Calculated properties

Q: What does rev-vdW-DF2 with spin-orbit coupling give for 2L GaS in the parallel AbbA BccB structure (at +4% biaxial strain, sites lettered from the bottom, anions in capitals) (remark: not checked against measurements)?
A: The calculated band gap is 1.17 eV.

Task: estimate the HSE06 on r2SCAN+rVV10 geometries result for wurtzite AlN co-doped with B (8.33% of cation sites) and Gd (8.33% of cation sites) (stress-free, one quasi-random Al40B4Gd4N48 cell, lowest unconstrained path found for polarization reversal in 48 formula units) (remark: 4f levels left out).
Answer: calculated band gap (at the transition state) 3.90 eV

Task: estimate the HSE06 on r2SCAN+rVV10 geometries result for monoclinic (P21/c) HfO2 with Y on 6.25% of the cation sites and W on 3.12% of the cation sites (stress-free, one quasi-random Hf29Y2WO64 cell) (remark: not checked against measurements).
Answer: calculated band gap (counting any defect levels) 3.83 eV

Q: What does GGA-PBEsol give for cubic zinc-blende Al0.75Sc0.25N with 2.08% of the cations substituted by Mg and 2.08% by Zr (stress-free, one quasi-random Al34Sc12ZrMgN48 cell) (remark: the same calculation in HSE06 missed its lab check)?
A: The calculated band gap (counting any defect levels) is 2.55 eV.